Calculated properties

- NiPd [R-3m], (11-20) surface, 3.9 Å film: MEAM (force field) surface energy γ 1.61 J m-2